DFT results

Calculations on an IrNaRb2Br6(10-10) slab (P-3m1) (film 6.4 angstroms in thickness) with HSE06 yield a calculated minimum direct energy gap of 3.337 eV.

With HISS, we obtain for the (100) surface of CdC4N2H4Cl2 (C2/m) (11.5 Å film) a calculated minimum direct energy gap of 4.496 eV.

Calculations on an Ag2SrTe2(10-11) slab (P-3m1) (film 7.1 angstroms in thickness) with HSE06 yield a calculated minimum direct energy gap of 2.116 eV.

With HISS, we obtain for Sn2Pb3SeTe4 (I4/mmm) a calculated minimum direct energy gap of 0.418 eV.